Calculated properties

DFT (LDA) gives polar orthorhombic ZrO₂ (space group Pca2_1) with compensating V_O on 3.12% of O sites and La on 12.5% of cation sites, the dopants filling adjacent cation planes normal to the b axis in turn (zero stress, Zr₂₈La₄O₆₂ supercell, homogeneous switching with the polar and spacer layers exchanging roles) (remark: not checked against measurements) an energy barrier for polarization reversal of 35.8 meV per formula unit, an energy of the switched state relative to the initial state, with the dopant sites unchanged of 33.2 meV per formula unit and a spontaneous polarisation along c, taken as half the switched charge of 38.7 μC cm⁻².
PBE0-D3(BJ)//ωB97X-D3(BJ) gives the gas-phase dissociative ionization e⁻ + AlMe(NiPr2) → Al(NiPr2)⁺ + CH3 + 2 e⁻ (remark: not checked against measurements) a thermodynamic threshold (T = 0 K) of 8.96 eV.
transition-state theory with Eckart tunneling on PBE0-D3(BJ)//ωB97X-D3(BJ) gives the gas-phase oxidative addition Ru(cod)(CO)2 + NH3 → RuH(NH2)(cod)(CO)2 (cod: 1,5-cyclooctadiene) (remark: the same calculation in ωB97M-V missed its lab check on rates; may be far slower at low pressure) a log10 k_HPL at 100 °C (k in cm³/molecule/s) of -25.6, a log10 k_HPL at 200 °C (k in cm³/molecule/s) of -23.2, a log10 k_HPL at 300 °C (k in cm³/molecule/s) of -21.6 and a log10 k_HPL at 400 °C (k in cm³/molecule/s) of -20.4.
PBE0-D3(BJ)//ωB97X-D3(BJ) predicts that gaseous CuF(NH2)⁺ (triplet, cation of: amidofluorocopper) (remark: the singlet is spin-contaminated, so the true gap is probably about twice this; a ground state's spin is unsure) has a singlet–triplet splitting ΔEST (singlet minus triplet, no ZPE) of 0.03 eV.
rev-vdW-DF2 gives atomic F adsorbed on Mo(321) precovered with 10.8 F per nm² (1.11 nm² cell) (remark: this method missed its lab check on clean surfaces) an adsorption energy, with more negative values meaning stronger binding of -4.59 eV and a ΔE_ads relative to the clean surface (positive = weaker adsorption) of 1.22 eV.
LAK on r2SCAN geometries predicts that an O atom (bonded to 1 In and 3 Zn; 3.86 Å from the defect) at an O vacancy holding one H (charge -1; as H on metal; the missing O was bonded to 1 In and 3 Zn; nearest metals Zn at 1.6 Å, Zn at 1.8 Å, In at 2.0 Å, Zn at 2.2 Å and Zn at 3.1 Å) in amorphous In-Ga-Zn oxide (In:Ga:Zn = 5:1:6) (remark: such values missed their lab check; a learned potential made the glass; it may ionize in a larger cell; metals trap two of the electrons, and in HSE06 such forms are almost never as stable as charge +1) has a ¹⁷O NMR quadrupolar coupling parameter C_Q of 1.50 MHz.
DFT (r2SCAN) predicts that polar Pca2₁ Hf₀.₅Zr₀.₅O₂ containing La on 6.25% of cation sites together with compensating O-site vacancies on 1.56% of O sites (zero stress, one Hf₁₅Zr₁₅La₂O₆₃ SQS supercell, coherent switching path through the t-phase) (remark: not checked against measurements; the tetragonal structure is distorted) has an energy barrier for polarization reversal of 55.0 meV per formula unit, an energy of the switched state relative to the initial state, with the dopant sites unchanged of 42.7 meV per formula unit and a spontaneous polarisation along c, taken as half the switched charge of 45.5 μC cm⁻².
ωB97X-D3(BJ) predicts that gaseous CH2=CF⁺ (singlet, cation of: 1-fluorovinyl radical) has a Hirshfeld charge on F of 0.19 e, a charge from Hirshfeld population analysis on the C atom with no H attached of 0.40 e and a Hirshfeld group charge of CH₂ of 0.41 e.
rev-vdW-DF2 predicts that Ru(hfac)2 adsorbed on Ru(0001) (hfac: hexafluoroacetylacetonate) (remark: this method missed its lab check) has a formation energy relative to Ru(s), H₂O(g), CH₄(g), HF(g) and H₂(g) of 16.34 eV.
r2SCAN+rVV10 gives polar o-Hf₀.₅Zr₀.₅O₂ with 6.25% of the cations replaced by Sn (fully relaxed at zero stress, one Hf₁₅Zr₁₅Sn₂O₆₄ special quasirandom structure, uniform switching path that exchanges the polar and spacer layers) an average relative displacement of anions and cations on polarization reversal of 0.559 Å and a path-averaged effective charge of an anion of -1.95 e.
rev-vdW-DF2 predicts that an adlayer of MoCp on Si-terminated Mo3Si(110) (1.35 nm² surface supercell) has an eΦ at an adsorbate coverage of 0.7 per nm² of 4.20 eV, a q_Bader per adsorbate (average, 0.7 nm⁻²) of 0.31 e, an eΦ at an adsorbate coverage of 1.5 per nm² of 3.92 eV, a q_Bader per adsorbate (average, 1.5 nm⁻²) of 0.26 e, an eΦ at an adsorbate coverage of 2.2 per nm² of 3.79 eV and a q_Bader per adsorbate (average, 2.2 nm⁻²) of 0.21 e.
ωB97M(2)//PBE0-D3(BJ) predicts that the gas-phase reaction [MoMe5]2 → 2 MoMe5 (remark: not checked against measurements; a ground state's spin is unsure; the dimer is a loose pair) has a dissociation enthalpy (T = 298 K) of 12.3 kJ mol⁻¹.
rev-vdW-DF2 predicts that CCHCH₂CCCHCHC* on Ir(111) (remark: this method missed its lab check) has a formation energy relative to CH₄(g) and H₂(g) of 7.23 eV.
harmonic transition-state theory on r2SCAN+rVV10//rev-vdW-DF2 predicts that the reaction Ru(acac)3* + H* → Ru(acac)2* + Hacac* on Ru/Si-terminated CsCl-type RuSi(110) (Hacac: acetylacetone (enol), acac: acetylacetonate) (remark: the same calculation in rev-vdW-DF2 missed its lab check on barriers; the path may rise further; only an estimate, as no saddle converged) has a log10 k_fwd (s⁻¹ per site, unit coverages) at 200 °C of -3.1, a log10 k_fwd (s⁻¹ per site, unit coverages) at 300 °C of -0.2, a log10 k_fwd (s⁻¹ per site, unit coverages) at 400 °C of 1.9 and a log10 of the reverse rate constant in s⁻¹ at 300 °C, per site at unit coverages of -11.1.
HSE06 ΔSCF gives an O atom (bonded to 2 Si at 1.59 to 1.60 Å with an angle of 153°; 2.0 Å into the amorphous SiO2 from the interface) in a stack of monoclinic ZrO₂(001) slab supported on non-crystalline SiO₂ (remark: atoms' shifts narrowly missed their lab check; one small model of the interface; includes this model's interface dipole) an O 1s XPS chemical shift from the mean line in the interior of the monoclinic ZrO₂ layer of 1.64 eV.
r2SCAN+rVV10 gives the reaction O-H* + Ta(NMe2)5 → O-Ta(NMe2)4* + HNMe2 (Ta(NMe2)5 = pentakis(dimethylamido)tantalum) on amorphous HfO₂ with 6.7 OH/nm² (1.19 nm² surface unit cell) (remark: one patch of a glass that a learned potential made) a length of the Ta-O bond created by the reaction, measured in the product of 2.02 Å.